[PBE0-D3(BJ)//ωB97X-D3(BJ)] electron-impact ion-pair formation from gas-phase MgCl(NH2) giving Mg(NH2)⁺ and Cl⁻ (remark: not checked against measurements): thermochemical threshold energy at 0 K = 8.40 eV
[B2GP-PLYP-D3(BJ)//ωB97X-D3(BJ)] gas-phase ion-pair formation e⁻ + InHMe2 → InHMe⁺ + CH3⁻ + e⁻ (remark: not checked against measurements): thermochemical threshold energy at 0 K = 8.90 eV
[ωB97M-V//ωB97X-D3(BJ)] gas-phase dissociative electron attachment e⁻ + MoO(NMe2) → Mo(NMe2) + O⁻ (remark: not checked against measurements; unsure, as CCSD(T) disagrees): thermochemical threshold energy at 0 K = 5.08 eV
[B2GP-PLYP-D3(BJ)//ωB97X-D3(BJ)] Cl-atom loss on electron ionization of gaseous NbCl5 (products: NbCl4⁺ + Cl + 2 e⁻) (remark: not checked against measurements): thermochemical threshold energy at 0 K = 10.63 eV
[ωB97M-V//ωB97X-D3(BJ)] SeBr⁺ + NH2 + 2e⁻ channel in electron ionization of gas-phase SeBr(NH2) (remark: not checked against measurements): thermochemical threshold energy at 0 K = 11.64 eV
[r2SCAN-D4//ωB97X-D3(BJ)] gas-phase ion-pair formation e⁻ + BH(NEt2) → B(NEt2)⁺ + H⁻ + e⁻ (remark: not checked against measurements): thermochemical threshold energy at 0 K = 10.10 eV
[B2GP-PLYP-D3(BJ)//ωB97X-D3(BJ)] gas-phase dissociative ionization e⁻ + ZnH(vinyl) → ZnH + C2H3⁺ + 2 e⁻ (remark: not checked against measurements): thermochemical threshold energy at 0 K = 12.02 eV
[B2GP-PLYP-D3(BJ)//ωB97X-D3(BJ)] gas-phase dissociative electron attachment e⁻ + AlH2(OtBu) → AlH(OtBu) + H⁻ (remark: not checked against measurements): thermochemical threshold energy at 0 K = 2.99 eV
[CCSD(T)//ωB97X-D3(BJ)] EI fragmentation NiPr + e⁻ → [CH3]⁺ + CH3CHN + 2e⁻ (gas phase), parent molecule: isopropylnitrene (remark: not checked against measurements): thermochemical threshold energy at 0 K = 10.63 eV
[ωB97M-V//ωB97X-D3(BJ)] the gas-phase dissociative electron attachment e⁻ + Ta(NtBu)Cl → TaCl⁻ + NtBu (remark: not checked against measurements; includes a large, rough spin-orbit shift; spin-contaminated): thermochemical threshold energy at 0 K = 4.63 eV
[ωB97M-V//ωB97X-D3(BJ)] the gas-phase dissociative ionization e⁻ + Fe(CO)(NO) → Fe(NO)⁺ + CO + 2 e⁻ (remark: not checked against measurements; spin-contaminated): thermochemical threshold energy at 0 K = 8.47 eV
[PBE0-D3(BJ)//ωB97X-D3(BJ)] gas-phase dissociative electron attachment e⁻ + HNEtMe → C2H5 + NHMe⁻, parent molecule: ethylmethylamine (remark: not checked against measurements): thermochemical threshold energy at 0 K = 3.04 eV